First-principles data

1. Nb$_5$Ge$_3$ [I4/mcm], biaxially strained by -1% in the (001) plane: DFT (r2SCAN) atomic volume 16.6 Å^3/atom
2. PbAl$_2$TiO$_6$ [P$\bar{3}$m1]: DFT (LDA) atomic volume 10.8 Å^3/atom
3. NbWO4 [I-4m2]: DFT-PBEsol bulk elastic modulus 220 GPa
4. LuGa$_2$AlS$_6$ [R3]: WC electron effective mass m* 0.38 m0
5. Ge$_4$NH$_4$Cl, 2D sheet: DFT-PBEsol (remark: doubtful) IP 4.63 eV
6. HfTi$_6$N$_7$ [C2/m], -1.6% uniaxial deformation along [001]: GFN1-xTB (tight binding) atomic volume 9.2 Å^3/atom
7. Li$_2$TaAsO$_6$ [R$\bar{3}$], constrained to the Li$_2$TaNbO$_6$ lattice: PBE+U electron effective mass m* 0.59 m0
8. GST225 [Cm], biaxially strained by +3% in the (001) plane: rev-vdW-DF2 (remark: doubtful) strain energy E$_s$ 14.31 meV/atom
9. ScY2AlO6 [P-6m2]: DFT-PBE VRH shear modulus G 73.55 GPa, polycrystalline Young's modulus (Hill) 191.3 GPa, c$_{11}$ 241.9 GPa, c$_{12}$ 120.7 GPa, c$_{13}$ 118.0 GPa
10. lonsdaleite (C) [P63/mmc]: DFT-PBE bulk elastic modulus 433 GPa; vs measured: C (diamond, Fd-3m): bulk modulus 442 GPa
11. HfMoS$_5$ [I4mm], at a pressure of 3 GPa: DFT (LDA) electronic density of states near the Fermi level (within about 0.2 eV) 0.527 states/eV per atom
12. ordered ZnSe$_{0.4}$Te$_{0.6}$ [I$\bar{4}$m2]: PBE0 theoretical band gap 2.44 eV